Calculated properties

barium magnesium fluoride (space group Cmcm), n-type conduction by HSE06+SOC -> maximum S²σ/τ at room temperature 3.0 ×10¹⁰ W/(m K² s), maximum S²σ/τ at 600 K 8.1 ×10¹⁰ W/(m K² s), maximum S²σ/τ at 900 K 15 ×10¹⁰ W/(m K² s)
ZnCr$_2$SnO$_6$ (space group R3) by r2SCAN+U and HSE06 -> position of the strongest infrared absorption band 496 cm^-1, intensity of the strongest infrared line 2583 km/mol, total intensity of the IR-active modes 7574 km/mol, wavenumber of the highest-lying longitudinal polar phonon 714 cm^-1
BaHf(AsO$_4$)$_2$ (space group C2/m), n-type conduction by HSE06+SOC -> Seebeck coefficient at 600 K and a carrier concentration of 1e+18 cm⁻³ -589 uV/K, Seebeck coefficient at 600 K and a carrier concentration of 1e+19 cm⁻³ -394 uV/K, Seebeck coefficient at 600 K and a carrier concentration of 1e+20 cm⁻³ -218 uV/K, Seebeck coefficient at 600 K and a carrier concentration of 1e+21 cm⁻³ -70 uV/K
CaGaSbO5 (space group C2/c), holes by HSE06+SOC -> Seebeck coefficient at 900 K and a carrier concentration of 1e+18 cm⁻³ 801 uV/K, Seebeck coefficient at 900 K and a carrier concentration of 1e+19 cm⁻³ 603 uV/K, Seebeck coefficient at 900 K and a carrier concentration of 1e+20 cm⁻³ 405 uV/K, Seebeck coefficient at 900 K and a carrier concentration of 1e+21 cm⁻³ 208 uV/K